Calculated properties

Crystal & Space group & Functional & Remark & CdZn4O5–CdMg4O5 mixing energy (I-4 endmembers as reference) [meV atom⁻¹] \\
\hline
CdMgZn3O5 & P1 & Hartree-Fock & doubtful: it includes the strain energy of another functional's geometry & -2.821 \\